Calculated properties

Formula  Space group  Case  Functional  Remark  Result
Mn4Co8ZnIn3  Pm-3m, #221  +1% (110) biaxial strain  r2SCAN  -  electronic density of states near the Fermi level (within about 0.4 eV) 0.903 states/eV per atom; spin polarization near the Fermi level -47.79 %; highest spin moment of any atom 3.629 μB
Pb3Te2Br2  C2/m, #12  -0.75% (001) biaxial strain  HSE06  -  strong-absorption onset (α = 10 μm⁻¹) 2.208 eV; reflectance at 589 nm 37.30 %; refractive index n (λ = 589 nm) 4.122; 589 nm extinction coefficient 0.255; refractive index n (λ = 193 nm) 0.872; 193 nm extinction coefficient 1.355
AsS2  C2/m, #12  uniaxial strain ε = +1% along [010]  r2SCAN+D3(BJ)  -  average electron effective mass 0.60 m0
Ga5AlN3As3  P3m1, #156  -  r2SCAN  -  ΔEf -0.33 eV per atom
UCoAl  P-62m, #189  +2.25% (0001) biaxial strain  PET-OMat-S (machine-learned potential)  -  energy difference ΔE with respect to the unstrained lattice 6.391 meV per atom; mean in-plane stress σ∥ (positive = tensile) 2.606 GPa
Y6As2SbBi3  C2/m, #12  under 4 GPa  r2SCAN  -  electronic density of states near the Fermi level (within about 0.4 eV) 0.130 states/eV per atom
Mg2Fe3Ga  R-3m  -  BLYP  -  calculated E_gap 0.00 eV
In4SbAs3Ge4S4  R3m  on the lattice of In4SbAs3Sn4S4  MS0  -  electronic density of states near the Fermi level (within about 0.4 eV) 0.091 states/eV per atom
CaAgZnSi2  F222, #22  F222 site ordering  HSE06  -  electronic density of states near the Fermi level (within about 0.4 eV) 0.172 states/eV per atom
La8P3NS3  R-3m, #166  -2% (10-10) biaxial strain  PBEsol  -  average volume per atom 25.8 Å^3/atom
BaAu2Al2  C2/m, #12  under 0.5 GPa  PBEsol  -  reflectance at 589 nm 67.06 %; refractive index n (λ = 589 nm) 1.589; 589 nm extinction coefficient 3.549; refractive index n (λ = 193 nm) 0.903; 193 nm extinction coefficient 1.793
S  C2/c, #15  under 8 GPa  rev-vdW-DF2  -  calculated Eg (direct) 1.515 eV
La4BiAs2Te  P2/m, #10  -  HSE12  -  calculated E_gap 0.00 eV
ordered Sn0.25Ge0.5Si0.25Se2  P-4, #81  -  PBEsol  -  hole effective mass (harmonic mean over directions) 0.421 m0
HfPd2Se6  C2/m  +1% biaxial strain in the (010) plane  rVV10  -  calculated E_gap 0.00 eV
Pt3CuNi4  Pmm2, #25  -  EAM (force field)  -  average volume per atom 12.2 Å^3/atom
LaAgO2  P63/mmc  on the lattice of GdAgO2  HSE06  -  calculated Eg (direct) 4.214 eV
Au2Ag2Ga  C2/c  -  HSE06  -  calculated E_gap 0.00 eV
MgCd2Sn2Se5  R-3m, #166  -  HSE06  -  average volume per atom 24.2 Å^3/atom
InScPt2Ga2  P-3m1  at 7.5 GPa  HSE06  -  calculated E_gap 0.00 eV
Sc3Ga2Al2N7  R3m, #160  -  PBEsol  -  hole effective mass (harmonic mean over directions) 0.588 m0
CuCr2S4  I41/amd, #141  -  PBEsol  -  unit cell dimension a 6.851 Å; c-axis length 9.670 Å; mass per unit volume 4.328 g cm⁻³; average nearest-neighbour interatomic distance 2.259 Å; minimum first-shell coordination distance d_min of S 2.223 Å; longest S bond length in the first coordination shell 2.350 Å
SrWF6  C2/m, #12  -  r2SCAN  doubtful: it includes the strain energy of another functional's geometry  ΔEf -3.06 eV per atom
C6H4ClNO  P21, #4  under 1 GPa  PET-OMat-S+D3(BJ) (machine-learned potential)  doubtful: it relaxed to a cell whose proportions differ from the given one's by over 8%  average volume per atom 10.3 Å^3/atom